According to r2SCAN shifted to the HSE06 gap, K3Tl3CdF8 (No. 166) has a refractive index at 589 nm (across c) of 1.71 and a refractive index at 589 nm (along c) of 1.68.

According to HSE06, CdSnAsP (No. 160) has a calculated band gap of 0.0 eV.

At the r²SCAN level, Heusler Co2ZnGe (remark: metallic, and in good metals electrons carry most of the heat) shows a bulk over shear modulus of 2.23, a longitudinal sound speed of 5.70 km/s, a transverse sound speed of 3.02 km/s, a mean sound speed of 3.37 km/s, a Debye temperature of 445 K and a minimum lattice thermal conductivity of 1.3 W/(m K).

According to r2SCAN shifted to the HSE06 gap, KMnAlH6 (P-6m2) has a calculated onset above band gap of 0.26 eV, an onset of direct absorption at 10 per μm of 2.64 eV, a direct absorption at 589 nm of 0.00 per μm and an efficiency of an ideal solar cell 0.5 μm thick by direct absorption of 10.4 %.

According to r2SCAN+U, CePuCl6 (No. 174) has a net moment of 0.8 μB/atom.

At the r²SCAN level, NdNiIn (No. 189) shows an absorption of a small sphere in water (400 to 700 nm) of 15 μm²/μm³ and an absorption of a small sphere in water (700 to 1350 nm) of 5.7 μm²/μm³.

According to HSE06, NaAcFeH6 (No. 156) has a calculated least direct gap of 2.94 eV, a calculated band gap with spin-orbit coupling of 2.92 eV and a calculated least direct gap with spin-orbit coupling of 2.92 eV.

According to r²SCAN, Y3Cu4B4C3 (I4/mmm) has a shear modulus of 79.9 GPa, a Young's modulus of 204 GPa, a Poisson ratio of 0.27, a density of 5.89 g/cm³, a hydrostatic bulk modulus of 151 GPa and a universal anisotropy index of 0.43.

At the r2SCAN+rVV10 level, C12H9GdN2O8 (Cc) shows a mean electron mass of 4.30 m_e.

According to r2SCAN shifted to the HSE06 gap, PmTm3S6 (P21/m) (remark: 4f levels left out) has a calculated onset above band gap of 0.66 eV, an onset of direct absorption at 10 per μm of 3.84 eV, a direct absorption at 589 nm of 0.045 per μm and an efficiency of an ideal solar cell 0.5 μm thick by direct absorption of 10.1 %.

At the r²SCAN level, Pd6Ag5Au (No. 12) shows a permittivity at 633 nm (ε1) of -6.5 and a permittivity at 633 nm (ε2) of 16.

At the r²SCAN level, YSc5Al4 (No. 123) shows a width of hyperbolic range of 0.00 eV and a mean interband ε2 from 800 to 2500 nm of 34.

According to r²SCAN, Na4SeO5 (No. 2) has an electrons per atom (filled shells, Se 4p) of 1.5, a band centre from the valence band top (filled shells, Se 4p) of -5.91 eV, an electrons per atom (filled shells, O 2p) of 5.1 and a band centre from the valence band top (filled shells, O 2p) of -2.35 eV.

At the r2SCAN+U level, Na2Fe3Cl8 (R-3) shows an electron density of states mass of 14 m_e, an effective density of conduction states at 300 K of 1.3e+21 per cm³, a distance to the next conduction band of its spin of 0.00 eV, a hole mass of 18 m_e, a hole density of states mass of 22 m_e and an effective density of valence states at 300 K of 2.6e+21 per cm³.

According to r²SCAN, Ti6FeNi (No. 139) has a net moment of 0.0 μB/atom.

At the r2SCAN+rVV10 level, RaEuCl4 (No. 123) shows an energy of formation of -2.9 eV/atom.